Calculated properties

DFT (PBEsol) gives CsNa$_2$As (space group R-3m) an enthalpy of formation of -0.34 eV per atom.

vdW-DF-cx predicts that LiAlSiO$_4$ (space group I-4) has an enthalpy of formation of -2.80 eV per atom. Experiment gives LiAlSiO4 (eucryptite) a formation enthalpy of -2115 kJ/mol (298 K).

hybrid DFT (HSE06) predicts that Ta2WTi (space group Fm-3m) (on the lattice of Ta2WRu) (remark: doubtful) has an average band velocity magnitude at E$_F$ of 5.701 10⁵ m/s.

hybrid DFT (HSE06) predicts that Y$_4$MgZn (space group P4/mmm) has an average DOS within approximately ±0.2 eV of the Fermi level of 0.688 states/eV per atom, a G$_{Hill}$ of 36.15 GPa, a Hill-averaged Young's modulus of 86.25 GPa, an elastic stiffness constant C$_{11}$ of 87.88 GPa, an elastic stiffness constant C$_{12}$ of 28.21 GPa and an elastic stiffness constant C$_{13}$ of 30.53 GPa.

DFT (PBEsol) predicts that V$_4$SiSnC$_2$ (space group P-6m2) has a lowest optical phonon frequency at Γ (imaginary shown as negative) of 91.71 cm^-1.

evGW@r2SCAN predicts that Sr3Ti2ZrO9 (space group P-3m1) (-1.2% biaxial strain in the (0001) plane) has a computed E$_g$ (direct) of 5.076 eV.

DFT (r2SCAN) gives HgZnSSe (space group R3m) (biaxial ε$_∥$ = -1.5%, (0001) plane) an E(ε) − E(0) of 3.402 meV per atom and an avg. in-plane stress (+ = tension) of -1.512 GPa.

EAM (force field) gives CuAu$_2$ (space group C2/m) a lowest optical phonon frequency at Γ (imaginary shown as negative) of 63.62 cm^-1.

hybrid DFT (HSE06) predicts that ZrHfNbN$_3$ (space group P3m1) (biaxial ε$_∥$ = -1.5%, (0001) plane) (remark: without LO-TO splitting) has a highest phonon wavenumber at q = 0 (without LO–TO splitting) of 564 cm^-1.

MACE-MPA-0 (machine-learned potential) gives LuInOSe$_2$ (space group P4/nmm) (in the LaInOSe$_2$ lattice) a lowest optical phonon frequency at Γ (imaginary shown as negative) of -36.92 cm^-1.

DFT (r2SCAN) gives MoW$_3$O$_{12}$ (space group P1) an enthalpy of formation of -2.25 eV per atom.

LDA (VWN) predicts that LaGeS (space group P4/nmm) has an average DOS within approximately ±0.2 eV of the Fermi level of 0.477 states/eV per atom.

optB86b-vdW gives Sr$_2$Al$_3$ (space group Fdd2) an average DOS within approximately ±0.2 eV of the Fermi level of 0.594 states/eV per atom.

DFT (r2SCAN) predicts that CaLaFe$_2$C$_2$ (space group Imma) has a crystallographic density D$_x$ of 5.276 g/cm3, a mean nearest-neighbour (NN) spacing of 2.247 Å, a cell parameter a of 4.876 Å, a lattice parameter b of 4.880 Å, a c-axis lattice parameter of 16.65 Å and a Ca–neighbour distance averaged over the 13 closest atoms of 3.111 Å.

hybrid DFT (HSE06) gives Zr$_2$S (space group P-3m1) an enthalpy of formation of -1.25 eV per atom.

r2SCAN+D3(BJ) gives Hf$_2$TiO$_6$ (space group P-3m1) an average volume per atom of 13.2 Å³/atom.

hybrid DFT (HSE06) predicts that MnAlPb (space group Pnma) has an average volume per atom of 21.9 Å³/atom.

DFT (r2SCAN) predicts that Y$_3$CuSnS$_7$ (space group P6$_3$) (under biaxial strain of +3% in the (0001) plane, other dimensions fixed) (remark: without LO-TO splitting) has a highest phonon wavenumber at q = 0 (without LO–TO splitting) of 375 cm^-1.

PET-OMat-S (machine-learned potential) gives CsGaC$_2$S$_6$ (space group R-3) an elastic stiffness constant C$_{44}$ of 3.69 GPa, a Poisson's ratio from the Hill-averaged bulk and shear moduli of 0.319, a speed of sound (longitudinal, polycrystalline) of 3.476 km s⁻¹, a v$_t$ (polycrystal) of 1.792 km s⁻¹ and a Debye temperature derived from elastic moduli of 202.3 K.

DFT (r2SCAN) predicts that MgRuO$_4$ (space group Pnc2) (biaxial ε$_∥$ = +0.8%, (001) plane) (remark: without LO-TO splitting) has a highest phonon wavenumber at q = 0 (without LO–TO splitting) of 716 cm^-1.

DFT (PBEsol) gives AuPd (space group Pmmn) an average DOS within approximately ±0.2 eV of the Fermi level of 0.954 states/eV per atom, a ħω_p (directional average) of 5.715 eV and a direction-averaged ρλ of 9.997 10⁻¹⁶ Ω m².

DFT (PBEsol) predicts that Zn$_3$SeTe$_2$ (space group Imm2) has a B$_0$ of 54 GPa.

DFT (r2SCAN) predicts that Yb$_4$Ag$_3$PtSb$_4$ (space group P-43m) has a highest Γ-point phonon frequency of the simulation cell of 148.3 cm^-1 and a ΔH$_{mix}$ relative to YbPtSb (F-43m) and YbAgSb (F-43m) of -15.24 meV per atom.

DFT (r2SCAN) predicts that ω-titanium (ε_[1-100] = -2.4%, uniaxial) (remark: doubtful: the average over energy may be far from the value at the Fermi level itself, and can even change the other way) has an average DOS within approximately ±0.2 eV of the Fermi level of 0.834 states/eV per atom.